DFT results

compound  space group  theory  remark  result
Ba2MnTaO6  I4/mmm  r2SCAN+U  -  valence-band separation E_v1 − E_v2 within the VBM spin channel 0.99 eV
triclinic C5H12Br3Cu2N  #2  r2SCAN+rVV10  -  effective electron mass at 15° to the [110] direction 0.48 m0; m_e* (20° from a*) 0.65 m0; effective electron mass at 4° to the ab-plane normal 1.8 m0
monoclinic Ni4Ti3P4  #6  r2SCAN meta-GGA  -  400–700 nm absorption cross section per volume of a sphere in water in the small-particle limit 13 μm²/μm³; 700–1350 nm absorption cross section per volume of a sphere in water in the small-particle limit 4.3 μm²/μm³
trigonal Cu2CeCaGe2  #164  r2SCAN meta-GGA  -  electric field gradient V_zz at Ca -1.06 ×10²¹ V/m²; EFG asymmetry parameter η at the Ca site 0.06; size of the Ca NMR quadrupolar coupling C_Q 1.04 MHz; highest Ca NQR frequency 0.223 MHz; electric field gradient V_zz at Cu 7.57 ×10²¹ V/m²; EFG asymmetry parameter η at the Cu site 0.01
tetragonal Pt5Ni4Mn4  #87  r2SCAN meta-GGA  -  atomic volume 14 A^3/atom
orthorhombic Au9Pd3Ca2  #21  r2SCAN meta-GGA  -  ρ × λ (worst axis) 34.4 ×10⁻¹⁶ Ω m²
Ca2Pt2Sn  C2/c  r2SCAN meta-GGA  -  N(E_F) 0.50 per eV per atom
orthorhombic GaLa6Si2  #71  r2SCAN meta-GGA  -  width of the hyperbolic frequency range 0.00 eV; average interband contribution to Im(ε) in the 800–2500 nm range 41
CsInPo2  I4/mcm  r2SCAN+rVV10  -  atomic volume 41 A^3/atom
Ba6Gd2W3O18  R-3m  r2SCAN meta-GGA  -  valence band effective density of states N_v at 300 K 1.6e+20 cm⁻³; valence-band separation E_v1 − E_v2 within the VBM spin channel 0.00 eV; separation of the valence-band edges of the two spin channels 0.14 eV
tetragonal RuMnYC2  #119  r2SCAN meta-GGA  -  ρ × λ (worst axis) 23.4 ×10⁻¹⁶ Ω m²; charge-current spin polarization P_j 9 %
tetragonal Ga3Zn  #123  r2SCAN meta-GGA  -  imaginary part of the interband dielectric function at 0.5 eV 96; imaginary part of the interband dielectric function at 0.75 eV 58; imaginary part of the interband dielectric function at 1 eV 44; imaginary part of the interband dielectric function at 1.25 eV 28; imaginary part of the interband dielectric function at 1.5 eV 20; imaginary part of the interband dielectric function at 2 eV 16
hexagonal Zn3YAs3  #194  r2SCAN meta-GGA  -  density 5.67 g/cc
Hg2Os2O7  Fd-3m  r2SCAN meta-GGA  -  C11 285 GPa; C12 145 GPa; C44 99.3 GPa
(H3O)Al(H5O2)F5·2H2O  Pc  r2SCAN+rVV10  -  2p orbital population per F atom (occupied states) 5.7; mean energy of the filled fluorine 2p states measured from the valence band edge -2.07 eV
Y4ScIn5  P4/mmm  r2SCAN meta-GGA  metallic, and in good metals electrons carry most of the heat  B/G 2.58; speed of longitudinal sound waves 3.90 km/s; shear wave velocity 1.97 km/s; v_m 2.21 km/s; T_Debye 223 K; amorphous limit of the lattice thermal conductivity 0.50 W/m-K
orthorhombic In4Pd2LaCa  #38  r2SCAN meta-GGA  -  reflectivity for light of wavelength 450 nm 55 %; reflectivity for light of wavelength 550 nm 55 %; reflectivity for light of wavelength 633 nm 53 %; reflectivity for light of wavelength 650 nm 53 %
KCdInBr6  P-31c  r2SCAN+rVV10  -  minimum indium–bromine bond distance d_min 2.69 Å; minimum cadmium–bromine bond distance d_min 2.77 Å; minimum potassium–bromine bond distance d_min 3.22 Å
monoclinic Ga2HgSe2S2  #5  r2SCAN+rVV10 shifted to the HSE06 gap  -  refractive index in the long-wavelength limit 2.59; electronic part of the relative permittivity (ε_el) 6.71; refractive index at a wavelength of 589 nm 2.84; long-wavelength birefringence 0.086; refractive-index anisotropy at 589 nm 0.157; photon energy at which the direct absorption coefficient reaches 1 μm⁻¹ 2.30 eV
tetragonal Fe2V3  #123  r2SCAN meta-GGA  -  magnetic moment 0.3 μB per atom
monoclinic GaN3H9F3  #14  r2SCAN+rVV10  -  electron effective mass 0.50 m0
rhombohedral scandium(I) chloride (ScCl)  #166  r2SCAN+rVV10  -  3d orbital population per Sc atom (occupied states) 1.7; centroid of the occupied Sc 3d PDOS (E_F = 0) -2.14 eV; 3p orbital population per Cl atom (occupied states) 5.4; centroid of the occupied Cl 3p PDOS (E_F = 0) -5.86 eV
tetragonal Al3ZnFe2  #123  r2SCAN+SOC  -  magnetocrystalline anisotropy constant 0.25 MJ/m³; magnetic anisotropy energy (MAE) 0.059 meV per magnetic atom
tetragonal Ga2Co2Ca  #139  r2SCAN meta-GGA  -  mean Bader charge on calcium atoms 1.41 e; mean Bader charge on cobalt atoms -0.37 e; mean Bader charge on gallium atoms -0.33 e